DFT results

tetragonal CoCuNi(100) (space group I4mm), d$_{slab}$ = 4.9 Å by GGA-PBE (remark: doubtful: it includes the strain energy of another functional's geometry) → surface energy per unit area 2.44 J m⁻²